Relaxed structures from a DFT study of these cases:
- a Si vacancy with 2 N in place of 2 C beside it near the interface of nitrided SiO2 on the polar faces of 4H-SiC
- a Si vacancy near the interface of nitrided SiO2 on the polar faces of 4H-SiC

They can include metastable forms and reference structures, such as a clean host or a free molecule. Learned potentials proposed many of the starting structures, and made any amorphous part.

A periodic cell (C81H3N15O62Si121, charge +1, net moment 1 μB), relaxed in r2SCAN:
282
Lattice="11.0972 0 0 -0.4268 11.089 0 -0.4669 -0.38 26.8402" pbc="T T T"
C 7.983 0.708 0.553
C 2.019 2.065 0.729
C 3.278 7.295 0.704
C 0.201 7.955 0.698
C 10.123 2.947 0.81
C 6.335 6.523 0.766
N 4.998 1.385 0.938
C 1.207 5.063 0.88
N 8.368 8.793 0.903
N 5.397 9.575 0.882
N 10.537 10.978 0.915
N 7.087 3.615 0.985
N 4.185 4.29 0.99
N 9.243 5.83 1.021
N 2.441 10.257 0.958
Si 9.723 1.143 1.319
Si 5.019 7.86 1.286
Si 1.985 8.558 1.343
Si 10.039 9.296 1.307
Si 7.097 10.016 1.262
Si 1.569 0.332 1.373
Si 6.675 1.909 1.357
Si 3.749 2.594 1.375
Si 0.756 3.337 1.44
Si 8.77 4.142 1.44
Si 5.834 4.784 1.445
Si 2.936 5.522 1.437
Si 8.042 7.083 1.414
Si 4.13 10.766 1.372
Si -0.166 6.256 1.476
C 9.677 1.143 3.231
C 4.984 7.779 3.208
C 1.983 8.506 3.246
C 10.118 9.248 3.229
C 7.12 10.037 3.197
C 1.568 0.387 3.268
C 6.702 1.864 3.255
C 3.702 2.597 3.277
C 0.736 3.339 3.312
C 8.823 4.095 3.312
C 5.847 4.836 3.316
C 2.873 5.571 3.309
C -0.127 6.295 3.331
C 7.973 7.063 3.292
C 4.131 10.743 3.264
Si 6.266 0.148 3.885
Si 3.274 0.876 3.909
Si 0.293 1.61 3.904
Si 8.399 2.36 3.898
Si 5.416 3.096 3.905
Si 2.444 3.837 3.925
Si 10.538 4.569 3.932
Si 7.549 5.334 3.93
Si 4.573 6.07 3.913
Si 1.583 6.795 3.919
Si 9.683 7.545 3.914
Si 6.69 8.304 3.862
Si 3.702 9.014 3.87
Si 0.714 9.751 3.889
Si 8.828 10.497 3.855
C 6.263 0.145 5.791
C 3.273 0.879 5.815
C 0.294 1.613 5.81
C 8.401 2.359 5.799
C 5.417 3.101 5.798
C 2.436 3.843 5.814
C 10.538 4.579 5.817
C 7.549 5.329 5.817
C 4.567 6.069 5.808
C 1.58 6.801 5.816
C 9.682 7.544 5.807
C 6.686 8.288 5.774
C 3.704 9.013 5.782
C 0.719 9.752 5.798
C 8.826 10.493 5.768
Si 1.572 0.379 6.447
Si 9.679 1.123 6.409
Si 6.691 1.868 6.414
Si 3.713 2.607 6.421
Si 0.724 3.348 6.417
Si 8.826 4.089 6.417
Si 5.841 4.83 6.422
Si 2.862 5.57 6.429
Si -0.133 6.312 6.421
Si 7.969 7.057 6.416
Si 4.986 7.792 6.416
Si 2.003 8.527 6.426
Si 10.106 9.269 6.412
Si 7.117 10.004 6.402
Si 4.13 10.736 6.421
C 9.677 1.125 8.303
C 6.684 1.873 8.308
C 3.714 2.609 8.306
C 0.721 3.354 8.301
C 8.825 4.093 8.306
C 5.838 4.828 8.316
C 2.86 5.566 8.324
C -0.135 6.318 8.313
C 7.97 7.053 8.313
C 4.985 7.785 8.312
C 2.003 8.53 8.326
C 10.106 9.272 8.305
C 7.115 9.998 8.299
C 4.127 10.735 8.326
C 1.57 0.37 8.386
Si 7.955 0.634 8.915
Si 4.975 1.373 8.939
Si 2.007 2.118 8.926
Si 10.107 2.857 8.895
Si 7.119 3.599 8.931
Si 1.147 5.089 8.925
Si 9.256 5.82 8.928
Si 6.262 6.554 8.939
Si 0.29 8.049 8.93
Si 8.4 8.778 8.936
Si 5.411 9.501 8.949
Si -0.157 -0.107 8.964
Si 4.138 4.328 8.953
Si 3.282 7.292 8.952
Si 2.442 10.229 9.008
N 10.731 -0.147 10.724
C 7.927 0.636 10.805
C 4.953 1.35 10.845
C 2.056 2.332 10.761
C 10.111 2.833 10.786
C 7.127 3.596 10.832
C 1.138 5.129 10.834
C 9.269 5.819 10.834
C 6.269 6.549 10.84
C 0.296 8.109 10.832
C 8.408 8.776 10.836
N 2.589 10.086 10.78
C 4.154 4.332 10.868
C 3.277 7.282 10.854
C 5.413 9.488 10.855
Si 9.647 1.09 11.331
Si 6.671 1.869 11.437
Si 0.702 3.395 11.355
Si 8.848 4.077 11.423
Si 7.976 7.058 11.434
Si 10.107 9.336 11.439
Si 7.105 9.992 11.447
Si 3.718 2.597 11.497
Si 5.867 4.833 11.476
Si 2.866 5.573 11.463
Si -0.134 6.367 11.454
Si 4.984 7.759 11.488
Si 2.013 8.551 11.461
Si 4.103 10.704 11.456
C 9.685 1.084 13.212
C 0.732 3.211 13.224
C 6.709 1.884 13.308
C 7.992 7.066 13.302
C 7.098 9.998 13.338
C 3.731 2.606 13.42
C 8.889 4.064 13.354
C 5.91 4.838 13.392
C 2.86 5.56 13.369
C -0.129 6.335 13.379
C 4.97 7.734 13.417
C 1.979 8.503 13.353
C 10.129 9.334 13.359
C 4.119 10.721 13.359
Si 0.356 1.431 13.48
C 1.622 0.36 13.874
Si 8.441 2.339 13.894
Si 2.425 3.844 13.856
Si 10.598 4.595 13.856
Si 7.64 5.352 13.932
Si 9.659 7.625 13.946
Si 3.683 8.99 13.942
Si 8.79 10.504 13.925
Si 6.261 0.159 13.951
Si 5.479 3.133 14.02
Si 6.69 8.267 13.978
Si 3.337 0.881 14.104
Si 4.578 5.988 14.052
Si 1.579 6.754 14.069
Si 0.732 9.717 14.131
C 0.832 3.756 14.818
O 8.501 2.158 15.524
H 0.6 2.977 15.543
O 7.947 5.449 15.54
H 6.708 8.26 15.459
O 3.486 8.921 15.564
O 8.607 10.72 15.557
N 6.368 0.418 15.691
O 3.741 0.995 15.701
O 4.539 5.66 15.682
N 9.503 7.771 15.659
N 5.465 3.122 15.772
N 1.643 6.751 15.846
N 0.745 9.341 15.858
Si 7.993 0.74 16.189
Si 5.158 1.486 16.339
Si 2.149 8.384 16.317
Si 8.992 6.314 16.431
Si 5.037 4.506 16.745
O 10.361 5.411 16.651
Si -0.618 8.738 16.729
Si 0.617 6.209 17.175
O 6.131 5.207 17.714
O 0.01 7.618 17.733
O 7.98 0.878 17.763
O 3.935 3.917 17.818
O 8.251 6.764 17.76
O 2.619 8.318 17.835
O 9.768 9.659 17.848
O 5.022 1.554 17.953
Si 6.893 6.371 18.538
O 1.155 5.61 18.604
O 5.987 7.705 18.675
O 0.298 0.634 18.813
Si 4.032 2.586 18.764
O 2.566 1.933 18.913
Si 10.024 10.461 19.23
Si 7.644 0.398 19.272
O 2.073 10.372 19.31
O 6.043 10.36 19.299
Si 2.488 8.812 19.358
Si 1.752 0.704 19.537
Si 5.558 8.858 19.736
O 9.017 -0.24 19.793
O 7.441 5.826 19.945
Si 0.688 6.345 20.03
O 3.968 8.778 19.992
O 7.421 1.746 20.126
O 10.147 6.206 20.116
O 1.446 7.802 20.09
O 4.606 2.833 20.24
O -0.362 9.802 20.566
Si 8.81 5.521 20.762
O 8.928 3.894 20.858
O 1.471 0.836 21.14
O 6.258 8.469 21.129
Si 7.919 2.714 21.343
O 1.192 5.631 21.399
Si 5.125 2.627 21.758
Si 0.231 10.677 21.826
O 6.548 3.393 21.901
O 5.437 1.081 22.152
O 8.576 6.132 22.229
O 7.619 10.431 22.166
O 8.647 1.846 22.501
Si 6.622 9.214 22.501
O 10.547 0.084 22.753
O 3.991 3.126 22.777
O 1.267 9.907 22.806
Si 8.989 0.342 23.004
Si 1.294 5.777 23.005
O 5.317 9.813 23.235
O 2.349 6.919 23.448
Si 5.284 0.238 23.529
Si 7.729 6.61 23.499
O 7.34 8.163 23.45
O 1.831 4.371 23.567
O 6.394 5.709 23.674
O -0.097 6.13 23.739
O 3.725 0.224 23.875
Si 3.186 3.666 24.06
Si 2.039 10.36 24.167
O 8.644 0.025 24.573
O 4.586 7.323 24.711
O 6.149 0.862 24.772
O 4.198 4.686 24.803
Si 5.296 5.868 24.84
O 8.634 6.537 24.817
Si 2.987 7.524 24.797
O 2.568 9.059 24.942
O 1.508 0.136 25.133
O 2.651 2.536 25.089
Si 10.126 6.057 25.1
O -0.056 2.163 25.22
O 8.267 2.376 25.357
Si 7.607 0.869 25.511
O 9.983 4.476 25.474
Si 1.421 1.656 25.69
Si 9.732 2.918 25.828
O 2.516 6.705 26.129
O -0.294 7.152 26.13
O 6.134 5.87 26.218
H 0.784 4.686 26.63

A periodic cell (C81H3N15O62Si121, charge +2), relaxed in r2SCAN:
282
Lattice="11.0972 0 0 -0.4268 11.089 0 -0.4669 -0.38 26.8402" pbc="T T T"
C 7.982 0.709 0.55
C 2.018 2.065 0.726
C 3.274 7.289 0.693
C 0.204 7.95 0.689
C 10.122 2.947 0.806
C 6.331 6.521 0.761
N 4.997 1.385 0.937
C 1.207 5.061 0.878
N 8.37 8.794 0.904
N 5.397 9.577 0.88
N 10.536 10.978 0.914
N 7.087 3.615 0.985
N 4.184 4.289 0.99
N 9.242 5.831 1.023
N 2.442 10.26 0.957
Si 9.72 1.146 1.312
Si 5.02 7.866 1.283
Si 1.986 8.567 1.341
Si 10.04 9.3 1.302
Si 7.097 10.021 1.255
Si 1.569 0.336 1.367
Si 6.675 1.909 1.351
Si 3.747 2.592 1.368
Si 0.755 3.334 1.434
Si 8.769 4.14 1.435
Si 5.833 4.782 1.442
Si 2.935 5.516 1.434
Si 8.043 7.084 1.412
Si 4.131 10.769 1.367
Si -0.166 6.252 1.472
C 9.678 1.141 3.227
C 4.983 7.779 3.203
C 1.986 8.504 3.243
C 10.121 9.246 3.228
C 7.121 10.036 3.194
C 1.569 0.386 3.265
C 6.702 1.863 3.252
C 3.702 2.596 3.274
C 0.736 3.338 3.31
C 8.823 4.094 3.31
C 5.847 4.835 3.315
C 2.872 5.57 3.307
C -0.127 6.294 3.33
C 7.972 7.063 3.291
C 4.132 10.743 3.262
Si 6.266 0.148 3.881
Si 3.274 0.876 3.904
Si 0.293 1.61 3.898
Si 8.398 2.36 3.895
Si 5.415 3.094 3.901
Si 2.444 3.835 3.92
Si 10.538 4.567 3.928
Si 7.549 5.333 3.927
Si 4.572 6.069 3.91
Si 1.583 6.793 3.916
Si 9.683 7.544 3.912
Si 6.691 8.305 3.859
Si 3.704 9.016 3.869
Si 0.714 9.755 3.885
Si 8.827 10.498 3.85
C 6.264 0.143 5.789
C 3.274 0.877 5.812
C 0.294 1.611 5.806
C 8.402 2.357 5.796
C 5.418 3.098 5.797
C 2.436 3.841 5.812
C 10.538 4.577 5.816
C 7.549 5.326 5.815
C 4.567 6.068 5.806
C 1.579 6.8 5.814
C 9.681 7.542 5.806
C 6.685 8.286 5.772
C 3.704 9.011 5.78
C 0.72 9.751 5.801
C 8.826 10.491 5.766
Si 1.574 0.382 6.441
Si 9.679 1.121 6.405
Si 6.693 1.865 6.411
Si 3.715 2.604 6.412
Si 0.726 3.344 6.41
Si 8.826 4.087 6.415
Si 5.841 4.828 6.419
Si 2.863 5.569 6.425
Si -0.132 6.31 6.419
Si 7.968 7.054 6.414
Si 4.987 7.79 6.414
Si 2.005 8.525 6.425
Si 10.105 9.267 6.41
Si 7.117 10.002 6.399
Si 4.132 10.733 6.418
C 9.677 1.123 8.302
C 6.686 1.871 8.306
C 3.719 2.608 8.302
C 0.717 3.356 8.301
C 8.825 4.091 8.304
C 5.838 4.825 8.314
C 2.859 5.565 8.321
C -0.136 6.317 8.311
C 7.969 7.05 8.312
C 4.985 7.783 8.31
C 2.003 8.529 8.326
C 10.105 9.27 8.304
C 7.115 9.996 8.297
C 4.129 10.733 8.325
C 1.569 0.367 8.391
Si 7.955 0.631 8.914
Si 4.982 1.369 8.936
Si 2.014 2.127 8.919
Si 10.103 2.854 8.894
Si 7.119 3.596 8.93
Si 4.138 4.329 8.947
Si 1.148 5.09 8.923
Si 9.255 5.817 8.928
Si 6.261 6.55 8.938
Si 0.29 8.046 8.929
Si 8.398 8.774 8.935
Si 5.412 9.498 8.948
Si 10.935 -0.11 8.965
Si 3.284 7.29 8.95
Si 2.448 10.227 9.009
N 10.301 10.936 10.723
C 7.926 0.632 10.804
C 4.956 1.346 10.843
C 2.067 2.357 10.758
C 10.108 2.827 10.786
C 7.128 3.592 10.832
C 1.141 5.12 10.828
C 9.266 5.815 10.833
C 6.263 6.542 10.838
C 0.295 8.1 10.829
C 8.404 8.77 10.834
N 2.59 10.085 10.779
C 4.143 4.33 10.861
C 3.276 7.28 10.852
C 5.412 9.484 10.853
Si 9.645 1.085 11.334
Si 6.675 1.866 11.441
Si 0.687 3.391 11.374
Si 8.846 4.075 11.428
Si 7.972 7.053 11.436
Si 10.101 9.33 11.44
Si 7.104 9.989 11.449
Si 3.728 2.583 11.516
Si 5.871 4.824 11.482
Si 2.862 5.572 11.467
Si -0.141 6.362 11.46
Si 4.982 7.755 11.491
Si 2.01 8.547 11.461
Si 4.106 10.7 11.459
C 9.685 1.081 13.213
C 0.733 3.211 13.229
C 6.71 1.882 13.31
C 7.99 7.064 13.301
C 1.979 8.502 13.348
C 7.097 9.996 13.338
C 3.733 2.606 13.425
C 8.889 4.062 13.358
C 5.909 4.835 13.393
C 2.858 5.559 13.369
C -0.129 6.334 13.38
C 4.969 7.732 13.417
C 10.127 9.332 13.354
C 4.12 10.72 13.358
Si 0.35 1.434 13.481
C 1.625 0.36 13.87
Si 8.44 2.338 13.9
Si 2.427 3.847 13.864
Si 10.594 4.599 13.872
Si 7.639 5.353 13.937
Si 9.655 7.625 13.948
Si 3.684 8.989 13.943
Si 8.787 10.501 13.928
Si 6.263 0.157 13.957
Si 5.484 3.133 14.03
Si 6.688 8.265 13.982
Si 3.346 0.879 14.11
Si 4.578 5.987 14.057
Si 1.578 6.755 14.073
Si 0.73 9.707 14.124
C 0.833 3.754 14.819
O 8.502 2.155 15.526
H 0.601 2.975 15.547
O 7.946 5.452 15.541
H 6.704 8.258 15.462
O 3.485 8.926 15.561
O 8.607 10.719 15.557
N 6.367 0.418 15.693
O 3.74 0.995 15.703
O 4.535 5.656 15.681
N 9.498 7.778 15.658
N 5.466 3.121 15.776
N 1.642 6.758 15.844
N 0.743 9.346 15.848
Si 7.994 0.738 16.197
Si 5.159 1.485 16.348
Si 2.151 8.39 16.321
Si 8.989 6.321 16.436
O 10.362 5.419 16.64
Si -0.623 8.748 16.73
Si 5.038 4.507 16.754
Si 0.616 6.215 17.177
O 6.134 5.213 17.712
O 0.009 7.626 17.726
O 7.978 0.877 17.768
O 3.935 3.918 17.82
O 8.25 6.771 17.762
O 2.617 8.327 17.836
O 9.771 9.673 17.844
O 5.019 1.554 17.958
Si 6.892 6.376 18.544
O 1.154 5.615 18.601
O 5.984 7.708 18.679
O 0.295 0.642 18.821
Si 4.032 2.589 18.773
O 2.565 1.938 18.92
Si 10.025 10.467 19.234
Si 7.642 0.398 19.281
O 2.069 10.377 19.309
O 6.04 10.363 19.303
Si 2.486 8.818 19.363
Si 1.75 0.709 19.544
Si 5.555 8.861 19.741
O 9.015 -0.244 19.796
O 7.443 5.829 19.947
Si 0.689 6.347 20.032
O 3.965 8.781 19.995
O 7.424 1.748 20.131
O 10.149 6.208 20.116
O 1.444 7.804 20.089
O 4.612 2.839 20.244
O -0.361 9.802 20.566
Si 8.812 5.523 20.765
O 8.931 3.898 20.862
O 1.473 0.835 21.148
O 6.256 8.47 21.133
Si 7.924 2.717 21.347
O 1.197 5.63 21.397
Si 5.13 2.63 21.762
Si 0.232 10.674 21.828
O 6.553 3.392 21.909
O 5.434 1.081 22.154
O 8.581 6.137 22.232
O 7.613 10.437 22.169
O 8.655 1.848 22.505
Si 6.62 9.218 22.504
O 10.547 0.077 22.758
O 3.996 3.13 22.781
O 1.267 9.902 22.808
Si 8.99 0.343 23.003
Si 1.3 5.776 23.002
O 5.313 9.812 23.241
O 2.357 6.918 23.446
Si 5.28 0.238 23.529
Si 7.731 6.617 23.499
O 7.339 8.169 23.455
O 1.833 4.373 23.572
O 6.397 5.714 23.678
O -0.089 6.135 23.739
O 3.722 0.224 23.882
Si 3.189 3.667 24.061
Si 2.037 10.36 24.167
O 8.647 0.03 24.575
O 4.587 7.324 24.732
O 6.145 0.865 24.774
O 4.198 4.689 24.811
Si 5.299 5.867 24.84
O 8.638 6.546 24.819
Si 2.988 7.528 24.792
O 2.561 9.058 24.95
O 1.505 0.134 25.136
O 2.654 2.538 25.093
Si 10.128 6.058 25.091
O -0.056 2.167 25.218
O 8.262 2.382 25.358
Si 7.605 0.873 25.502
O 9.984 4.481 25.478
Si 1.421 1.657 25.682
Si 9.731 2.92 25.821
O 2.512 6.704 26.132
O -0.288 7.157 26.128
O 6.138 5.869 26.222
H 0.783 4.683 26.628

A periodic cell (C81H3N15O62Si121, charge +2), relaxed in r2SCAN:
282
Lattice="11.0972 0 0 -0.4268 11.089 0 -0.4669 -0.38 26.8402" pbc="T T T"
C 7.982 0.701 0.542
C 2.019 2.056 0.718
C 3.274 7.28 0.684
C 0.208 7.94 0.679
C 10.123 2.938 0.796
C 6.332 6.513 0.753
N 4.999 1.375 0.928
C 1.207 5.052 0.868
N 8.372 8.785 0.895
N 5.399 9.568 0.872
N 2.444 10.25 0.948
N 10.538 10.969 0.903
N 7.087 3.606 0.974
N 4.184 4.279 0.98
N 9.242 5.823 1.014
Si 7.099 10.011 1.246
Si 9.721 1.136 1.302
Si 6.676 1.898 1.342
Si 5.022 7.859 1.278
Si 1.988 8.561 1.335
Si 10.041 9.292 1.292
Si 1.57 0.326 1.356
Si 3.748 2.582 1.358
Si 0.756 3.325 1.423
Si 8.769 4.131 1.425
Si 5.833 4.772 1.432
Si 2.936 5.506 1.425
Si 8.045 7.076 1.405
Si 4.134 10.76 1.359
Si -0.165 6.242 1.464
C 9.679 1.13 3.216
C 6.704 1.852 3.241
C 4.984 7.769 3.197
C 1.988 8.494 3.233
C 10.122 9.234 3.215
C 7.122 10.025 3.186
C 1.571 0.374 3.254
C 3.705 2.586 3.263
C 0.737 3.328 3.297
C 8.823 4.084 3.299
C 5.848 4.825 3.303
C 2.874 5.561 3.297
C -0.127 6.285 3.32
C 7.971 7.054 3.283
C 4.135 10.731 3.254
Si 8.827 10.487 3.842
Si 6.269 0.139 3.876
Si 3.277 0.865 3.893
Si 0.293 1.599 3.886
Si 8.399 2.35 3.885
Si 5.42 3.085 3.89
Si 2.446 3.826 3.907
Si 10.537 4.558 3.916
Si 7.548 5.325 3.918
Si 4.574 6.06 3.903
Si 1.583 6.783 3.908
Si 9.682 7.535 3.905
Si 6.692 8.297 3.857
Si 3.705 9.007 3.866
Si 0.714 9.742 3.877
C 6.266 0.133 5.784
C 3.277 0.865 5.799
C 0.295 1.597 5.789
C 8.406 2.345 5.784
C 5.428 3.089 5.783
C 2.44 3.83 5.795
C 10.537 4.568 5.8
C 7.548 5.32 5.803
C 4.571 6.059 5.796
C 1.58 6.789 5.804
C 9.68 7.533 5.798
C 6.685 8.277 5.771
C 3.704 9 5.777
C 0.72 9.732 5.788
C 8.827 10.474 5.754
Si 1.573 0.361 6.42
Si 9.681 1.103 6.391
Si 6.701 1.854 6.41
Si 3.727 2.595 6.388
Si 0.727 3.332 6.387
Si 8.823 4.079 6.401
Si 5.844 4.818 6.415
Si 2.868 5.558 6.413
Si -0.134 6.3 6.409
Si 7.969 7.043 6.414
Si 4.987 7.778 6.417
Si 2.005 8.51 6.426
Si 10.106 9.254 6.412
Si 7.119 9.991 6.403
Si 4.134 10.722 6.415
C 9.678 1.098 8.276
C 6.696 1.859 8.305
C 3.74 2.601 8.268
C 0.715 3.342 8.271
C 8.817 4.087 8.28
C 5.838 4.817 8.31
C 2.866 5.555 8.303
C -0.14 6.307 8.295
C 7.97 7.04 8.311
C 4.983 7.773 8.313
C 2.001 8.513 8.33
C 10.107 9.258 8.309
C 7.116 9.988 8.301
C 4.13 10.723 8.32
C 1.568 0.341 8.358
Si 2.034 2.097 8.835
Si 10.08 2.831 8.85
Si 7.969 0.622 8.931
Si 4.991 1.36 8.931
Si 7.121 3.588 8.932
Si 4.138 4.321 8.944
Si 1.153 5.086 8.889
Si 9.258 5.803 8.93
Si 6.263 6.54 8.943
Si 0.286 8.027 8.941
Si 8.399 8.764 8.942
Si 10.935 -0.117 8.97
Si 3.284 7.272 8.961
Si 5.415 9.487 8.953
Si 2.449 10.214 9.002
C 2.118 2.339 10.637
C 10.079 2.803 10.707
N 10.324 10.934 10.736
C 7.957 0.631 10.83
C 4.962 1.343 10.835
C 7.128 3.588 10.831
C 1.149 5.116 10.776
C 9.268 5.801 10.835
C 6.262 6.537 10.841
C 0.287 8.073 10.847
C 8.403 8.765 10.838
N 2.581 10.083 10.779
C 4.14 4.327 10.86
C 3.27 7.261 10.87
C 5.41 9.48 10.859
Si 0.685 3.321 11.167
Si 9.694 1.099 11.396
Si 6.681 1.862 11.446
Si 8.857 4.057 11.437
Si 7.976 7.045 11.443
Si 10.1 9.325 11.446
Si 3.721 2.58 11.511
Si 5.869 4.818 11.491
Si 2.841 5.541 11.503
Si -0.14 6.315 11.498
Si 4.979 7.748 11.504
Si 2.001 8.536 11.466
Si 7.108 9.993 11.461
Si 4.104 10.703 11.457
C 0.749 3.33 12.908
C 9.72 1.154 13.288
C 6.675 1.888 13.313
C 7.99 7.064 13.305
C 7.097 10.011 13.349
C 3.681 2.616 13.415
C 8.899 4.051 13.355
C 5.9 4.838 13.399
C 2.821 5.521 13.432
C -0.137 6.272 13.442
C 4.958 7.731 13.425
C 1.962 8.531 13.35
C 10.115 9.341 13.358
C 4.093 10.728 13.355
Si 0.303 1.806 13.912
Si 8.404 2.353 13.91
Si 2.23 3.767 13.91
Si -0.397 4.415 13.909
Si 7.658 5.337 13.934
Si 3.675 8.995 13.944
Si 8.796 10.551 13.942
Si 6.249 0.168 13.96
C 1.551 0.466 13.993
Si 5.44 3.139 14.022
Si 9.664 7.603 13.956
Si 6.689 8.267 13.987
Si 3.354 0.913 14.123
Si 4.552 5.974 14.072
Si 1.56 6.756 14.082
Si 0.697 9.73 14.113
C 0.728 3.396 15.192
O 8.44 2.177 15.544
O 7.957 5.451 15.542
H 6.705 8.257 15.467
O 3.477 8.955 15.563
O 8.597 10.735 15.577
N 6.345 0.417 15.7
O 3.724 0.994 15.719
O 4.543 5.68 15.704
N 9.497 7.791 15.665
N 5.433 3.126 15.773
N 0.728 9.39 15.843
N 1.631 6.804 15.859
Si 7.97 0.75 16.205
H 0.708 3.255 16.275
Si 2.148 8.427 16.328
Si 5.147 1.495 16.356
Si 8.99 6.325 16.434
O 10.371 5.447 16.667
Si 10.45 8.773 16.734
Si 5.033 4.515 16.758
Si 0.612 6.254 17.192
O 6.143 5.202 17.719
O 0.014 7.674 17.735
O 7.956 0.881 17.778
O 3.933 3.936 17.835
O 8.25 6.776 17.762
O 2.608 8.384 17.844
O 9.748 9.7 17.847
O 5.009 1.565 17.966
Si 6.896 6.372 18.543
O 1.163 5.651 18.608
O 5.986 7.703 18.682
O 0.315 0.647 18.813
Si 4.033 2.608 18.784
O 2.564 1.965 18.947
Si 10.026 10.489 19.235
Si 7.64 0.41 19.293
O 6.054 10.359 19.325
Si 2.492 8.842 19.382
O 2.094 10.405 19.358
Si 1.755 0.731 19.564
Si 5.564 8.854 19.748
O 9.028 -0.199 19.811
O 7.451 5.828 19.948
Si 0.695 6.367 20.041
O 3.975 8.778 20.003
O 7.414 1.762 20.14
O 10.156 6.221 20.125
O 1.45 7.824 20.104
O 4.623 2.859 20.252
O -0.36 9.811 20.56
Si 8.818 5.531 20.768
O 8.939 3.906 20.876
O 6.262 8.454 21.14
O 1.448 0.858 21.163
Si 7.93 2.724 21.355
O 1.208 5.635 21.396
Si 5.14 2.636 21.766
Si 0.227 10.677 21.829
O 6.563 3.397 21.929
O 5.437 1.083 22.15
O 8.583 6.153 22.232
O 7.606 10.435 22.166
O 8.664 1.845 22.504
Si 6.617 9.214 22.506
O 10.543 0.057 22.769
O 4.003 3.129 22.787
O 1.273 9.903 22.797
Si 8.987 0.336 23
Si 1.306 5.775 22.999
O 5.306 9.811 23.235
O 2.362 6.918 23.443
Si 5.279 0.239 23.523
Si 7.732 6.625 23.499
O 7.336 8.176 23.47
O 1.837 4.372 23.571
O 6.399 5.717 23.674
O -0.086 6.133 23.734
O 3.721 0.227 23.876
Si 3.192 3.667 24.061
Si 2.038 10.36 24.157
O 8.642 0.022 24.573
O 4.59 7.325 24.733
O 6.142 0.862 24.771
O 4.199 4.691 24.813
Si 5.301 5.867 24.835
O 8.641 6.545 24.819
Si 2.993 7.531 24.786
O 2.564 9.059 24.943
O 1.505 0.13 25.128
O 2.655 2.537 25.092
Si 10.129 6.051 25.083
O -0.055 2.162 25.209
O 8.261 2.377 25.351
Si 7.602 0.868 25.496
O 9.983 4.475 25.469
Si 1.422 1.652 25.674
Si 9.73 2.914 25.811
O 2.514 6.703 26.125
O -0.281 7.151 26.121
O 6.143 5.867 26.216
H 0.784 4.674 26.617
